Calculated properties

* a-InZnO (In:Zn = 1:2), In atom (bonded to 6 O; 3.71 Å from the defect) at interstitial H (charge -1; as H on metal; nearest metals Zn at 1.6 Å, Zn at 1.7 Å, In at 2.8 Å, Zn at 2.8 Å and Zn at 3.3 Å): HSE06 on r2SCAN geometries (remark: such values missed their lab check, which had only other elements; a learned potential made the glass; usually not the lowest form at this charge) ¹¹⁵In quadrupolar coupling constant C_Q 210 MHz
* the reaction Cu(hfac)(vtms)(g) + 4 O2(g) + 5/3 NH3(g) → Cu(s) + vtms(g) + 5 CO2(g) + 5/6 N2(g) + 6 HF(g), hfac: hexafluoroacetylacetonate, vtms: vinyltrimethylsilane, SiC5H12: ωB97M(2) with measured sublimation enthalpies (remark: the same calculation in ωB97M-V missed its lab check) enthalpy change of the reaction at 298 K -19.15 eV
* H-decorated V_O near the interface between amorphous HfO2 and monolayer WS2, in the amorphous HfO2, 1.1 Å away from interface 1: HSE06+D3(BJ) (remark: one site in one model; one charge is only metastable; the passivant doesn't stay bonded at the defect; includes a wider rearrangement of the stack; this method missed its lab check) energy separation from the monolayer WS2 VBM up to the (+3/+2) transition level 3.84 eV
* interstitially incorporated C close to where the SiO2 film meets the 4H-SiC(11-20) substrate, 0.7 Å into the amorphous SiO2 from interface 2, bonded to 1 C + 1 O at charge +2, bonded to 1 C + 1 O + 1 Si at charge -2: TASK (remark: one site in one model; the same calculation in HSE06 missed its lab check) +2/0 CTL referenced to the 4H-SiC VBM 0.73 eV
* the reaction Ni(CH2CHCH)(Cp)* → Ni(Cp)* + CH2CHCH* on Al-terminated NiAl(100): optB88-vdW//rev-vdW-DF2 (remark: the same calculation in rev-vdW-DF2 missed its lab check; an earlier saddle may be higher) transition-state energy relative to the adsorbed reactant 0.17 eV
* clean AlAs(110) slab, reaction Zn(C2H5)2(g) → ZnC2H5* + C2H5* (dissociative adsorption; ZnC2H5 goes to the As atom and C2H5 to the Al atom) at two bonded surface atoms (bare Al and bare As), cell area 1.36 nm²: r2SCAN+rVV10 Δμz (outward), adsorbed-product state minus pre-step surface 0.23 e Å
* bare Ta(110), ordered monolayer of the carboxylic acid C12H25NO2 (R-COOH → RCOO* + ½ H2, R = 11-aminoundecyl), 4.35 molecules per nm², 1 per cell: rev-vdW-DF2 (remark: not checked against measurements; a carboxylate has bent over, and binds through its carbon too) per-molecule reaction energy ΔEr (from the uncoated surface and gaseous reactant, ΔEr < 0 favorable) -4.25 eV, grafting energy per unit area from the vapour onto the ungrafted surface (negative = favourable) -18.5 eV/nm²
* hydroxylated anatase TiO2(001) with 4.7 terminal OH/nm², reaction O-Ti(OtBu)3* + H2O → O-Ti(OH)(OtBu)2* + tBuOH (co-reactant's ligand exchange; following O-H* + Ti(OtBu)4 → O-Ti(OtBu)3* + tBuOH; the grafted Ti is bonded to one O and one OH of the surface), 1.28 nm² supercell: ωB97M-V//r2SCAN+rVV10 (remark: not checked against measurements) precursor-state adsorption energy before reaction (negative = bound) -0.60 eV, overall reaction energy, from separated reactants to separated products 0.47 eV, overall reaction energy at the best site found, separated reactants to separated products 0.05 eV, reaction energy ΔE, separated reactants → adsorbed products (before desorption) -0.21 eV, energy of desorption of the gaseous product 0.69 eV
* a-InGaZnO (In:Ga:Zn = 2:3:1), O atom (bonded to 1 In, 1 Ga and 2 Zn; 3.13 Å from the defect) at an O vacancy holding two H (charge +2; as one H on metal and a hydroxyl; the missing O was bonded to 1 In and 2 Ga; nearest metals Ga at 1.8 Å, In at 2.2 Å, Ga at 2.5 Å, Ga at 3.4 Å and Ga at 3.8 Å): DFT-r2SCAN (remark: not checked against measurements; a learned potential made the glass; without the cell's charged background, about 0.2 eV higher per unit of positive charge; with the core hole its sign may differ) O 1s binding energy shift in the initial-state approximation, relative to the O mean in the pristine film 0.69 eV, initial-state ΔBE(O 1s) vs. the same atom without the defect 0.17 eV
* bare Pt(111) surface, ordered monolayer of the phosphonic acid C6H2F5O3P (R-PO(OH)2 → RPO3H* + ½ H2, R = pentafluorophenyl), surface density 4.28 molecules per nm², 2 in each cell: rev-vdW-DF2 average number of bonds to the surface 2 per molecule, average O(molecule)–Pt(surface) bond distance 2.18 Å
* amorphous In-Ga-Zn oxide (In:Ga:Zn = 3:2:1), O atom (bonded to 3 In and 1 Ga; 3.45 Å from the defect) at an O vacancy (charge +2; the missing O was bonded to 1 In, 2 Ga and 1 Zn; nearest metals Zn at 2.4 Å, Ga at 2.5 Å, In at 2.8 Å, Ga at 2.9 Å and Ga at 3.5 Å): DFT-r2SCAN (remark: such values missed their lab check; a learned potential made the glass) oxygen-17 quadrupolar coupling C_Q -3.78 MHz, electric field gradient asymmetry parameter 0.72
* cubic ruthenium monosilicide (Pm-3m, No. 221), O–vacancy complex (O_i–V_Si): r2SCAN + defect scattering theory (remark: not checked against measurements) residual resistivity per atomic percent in the dilute limit 39.8 μΩ cm per at.%
* zinc-blende cadmium telluride, substitutional In impurity at the Cd site (InCd): DD-RSH-CAM + a hydrogenic model with r2SCAN's band mass (remark: spin-orbit coupling matters here, and is left out; this method missed its lab check) (0/+) thermodynamic transition level above the valence band edge 1.95 eV, (0/+) thermodynamic transition level below the conduction band edge 0.01 eV; vs experiment: CdTe (F-43m): defect level below the conduction band 14 meV (for In, donor)
* perovskite CaTiO3 with 1 Bi for Ca and 1 Sc for Ti in 8 formula units, one quasi-random cell, stress-free, space group P1, pseudocubic axes a ≤ b ≤ c: DFT (LDA) (remark: not checked against measurements; the perovskite cell's tilts and polarity may come from its cation order; functionals disagree on how polar it is; includes local shifts around the defects) average a-axis polar displacement of titanium atoms 0.018 Å, site-averaged Ti polar displacement δb 0.026 Å, c component of the average Ti polar displacement 0.014 Å
* the aqueous conversion of [Zn(C2H6O7P2)(H2O)4] (octahedral, singlet, ligand bound by 2 phosphoryl O, protonated at alcohol O and phosphoryl O ×2) to [Zn(C2H6O7P2)(H2O)4] (trigonal bipyramidal, singlet, ligand bound by 1 phosphoryl O, protonated at alcohol O and phosphoryl O ×2), ligand, in any protonation state: 1-hydroxyethane-1,1-diphosphonate: ωB97M-V/SMD//B3LYP-D4 with 12 explicit outer waters and a learned potential's vibrations (remark: not checked against measurements; unsure by about 10 kJ/mol) standard Gibbs energy change (ΔG°, 25 °C) 15.0 kJ/mol
* TiCpCl3 adsorbed on Al-terminated Al3Ti(110) precovered with 8.6 Cl per nm², supercell area of 1.4 nm²: optB88-vdW//rev-vdW-DF2 (remark: the same calculation in rev-vdW-DF2 missed its lab check on clean surfaces; the surface itself rearranges; an adsorbed state may be short-lived; may include a further rebuilding of the surface; the layer is metastable) surface binding energy of the adsorbate, Eb (negative if bound) -0.76 eV
* ZrSiO4 (I41/amd), Al on Si's site next to N on O's site, charge +3, spin 1/2, about C1 symmetry: DFT-HSE06 net spin magnetization summed over all Al sites 0.00 electrons, net spin magnetization summed over all N sites 0.70 electrons, net spin magnetization summed over all O sites 0.27 electrons, net spin magnetization summed over all Si sites 0.00 electrons, net spin magnetization summed over all Zr sites 0.03 electrons
* orthorhombic rhodium silicide (Pnma, No. 62), substitutional Pd impurity at the Rh site (PdRh): RPBE on r2SCAN geometries (remark: not checked against measurements) defect formation energy of dissolved Pd, chemical potentials fixed by bulk Pd and bulk Rh 0.48 eV
* coherent, periodic (001) multilayer of perovskite-phase SrTiO3 and SrZrO3, alternating 1 and 3 cation layers, stress-free, SG Pc (No. 7), pseudocubic a ≤ b, single-domain, T = 0 K, clamped lattice: r2SCAN+rVV10 with PBEsol's Born charges and ε∞ (remark: not checked against measurements; the cell is polar, so this may be a frozen ferroelectric's response; omits the quantum motion that keeps real SrTiO3 non-polar) minimum principal static relative permittivity 33.0, middle principal value of the diagonalised static permittivity tensor 33.2, largest principal zero-frequency dielectric constant 45.4
* orthorhombic dicobalt silicide (Pnma, No. 62), randomly distributed substitutional Co on Si sites, 36% Si-site defects, equivalent to 12.0 in every 100 lattice sites, spins initialized ferromagnetically, lattice vibrations neglected, direction-averaged: r2SCAN + Kubo-Greenwood on PBEsol geometries (remark: may be somewhat high, as the method gives the perfect crystal a resistivity too; unreliable and perhaps mostly an artifact, as the method gives even the perfect crystal a sizable resistivity; the host has few or slow carriers, so it may be off severalfold; functionals differ widely on it; any ferromagnetism of this host is weak, and may not be real; this functional tends to overestimate metals' moments) residual resistivity ρ_↑ of the spin channel parallel to the initial magnetic moments 76 μΩ cm, spin-down residual resistivity (spin antiparallel to the initial moments) 450 μΩ cm
* HCOOH* → COOH* + H* on Mo(321) already carrying 7.2 × 10¹⁴ Cl adatoms/cm², supercell area of 1.11 nm²: harmonic transition-state theory on r2SCAN+rVV10//rev-vdW-DF2 (remark: the same calculation in rev-vdW-DF2 missed its lab check on clean surfaces' barriers; the barrier may be too high, as the path starts above the reactants' lowest state; any barrier to entering the layer is left out) log₁₀ of the reaction probability per gas-surface collision at 300 °C, without blocking by the layer 0.0
* perovskite-type CaTiO3 in which cadmium replaces 1 of the calcium atoms in 8 formula units, no residual stress, S.G. Pm, a ≤ b ≤ c in the pseudocubic frame, single domain at 0 K under constant strain: r2SCAN+rVV10 with PBEsol's Born charges and ε∞ (remark: this method missed its lab check; the perovskite cell's tilts and polarity may come from its cation order; the cell is polar, so this may be a frozen ferroelectric's response; r2SCAN+rVV10 overestimates undoped CaTiO3's permittivity) dielectric constant along a between fields of ±1 MV/cm 155, induced polarization P_ind (1 MV/cm, E ∥ a) 13.60 μC cm⁻², Wst (1 MV/cm, E ∥ a) 5.88 J/cm³
* a-InGaZnO (In:Ga:Zn = 2:1:3), Zn atom (neighbours O at 1.99, 2.05 and 2.06 Å; H at 1.60 Å; nearest metal Zn at 2.70 Å; 1.6 Å from the defect) at an O vacancy holding two H (charge 0; as two H on metals; the missing O was bonded to 2 In and 2 Zn; nearest metals In at 2.2 Å, In at 2.2 Å, Zn at 2.4 Å, Zn at 3.1 Å and Zn at 3.1 Å): DFT-r2SCAN (remark: such values missed their lab check; a learned potential made the glass) ⁶⁷Zn C_Q -21.9 MHz, electric field gradient asymmetry parameter 0.64
* quartz (silica) (P3221, No. 154), Al–Ga complex (AlSi–GaSi), charge -1, spin 1/2, about C1 symmetry, nucleus: O with 1 Si at 1.58 Å and 1 Al at 1.70 Å, 2.71 Å from the atom with the most spin: DFT-HSE06 oxygen-17 hyperfine interaction tensor eigenvalue closest to zero 3.09 MHz, oxygen-17 hyperfine interaction tensor eigenvalue with the middle absolute value 3.33 MHz, largest-magnitude principal value of the ¹⁷O hyperfine tensor -10.1 MHz, core-polarization contribution to the ¹⁷O isotropic hyperfine coupling constant 3.48 MHz